Crystal  System  Functional  Remark  E<sub>B</sub>(O 1s) − ⟨E<sub>B</sub>(O 1s, defect-free film)⟩ [eV]
amorphous mixed oxide of indium, gallium and zinc in the atomic proportions 1:3:6  O atom (neighbours Ga at 1.84 Å (which has 4 O), Zn at 1.91 Å (4 O), Zn at 2.07 Å (4 O); 2.6 Å from the defect) at interstitial H (charge -1; as H on metal; nearest metals Zn at 1.6 Å, Zn at 1.8 Å, Ga at 2.5 Å, Zn at 3.1 Å and Zn at 3.3 Å)  r²SCAN ΔSCF  not checked against measurements; a learned potential made the glass; usually not the lowest form at this charge; without the cell's charged background, about 0.2 eV higher per unit of positive charge  -0.46